Computed values

Task: estimate the DFT-r2SCAN result for hexagonal YNi2 in P6/mmm.
Answer: density of states at the Fermi level 0.35 per eV per atom

Task: estimate the DFT-r2SCAN result for tetragonal Hf2FePd9 in P4/mmm.
Answer: density of states at the Fermi level 0.15 per eV per atom

Q: What does DFT-r2SCAN give for hexagonal MgPd6Si4 in P-6m2?
A: The density of states at the Fermi level is 0.29 per eV per atom.

Task: estimate the DFT-r2SCAN result for orthorhombic Ti2VAu in Ama2.
Answer: density of states at the Fermi level 0.63 per eV per atom

Q: What does DFT-r2SCAN give for hexagonal Zr3Ir2Zn3 in P-62m?
A: The density of states at the Fermi level is 0.58 per eV per atom.

Q: What does DFT-r2SCAN give for cubic CuIr5S8 in F-43m?
A: The density of states at the Fermi level is 0.40 per eV per atom.

Q: What does r²SCAN+rVV10 give for trigonal Zr2PI2 in P-3m1?
A: The density of states at the Fermi level is 0.23 per eV per atom.

Q: What does DFT-r2SCAN give for Mg2ZrTi in P4mm?
A: The density of states at the Fermi level is 0.54 per eV per atom.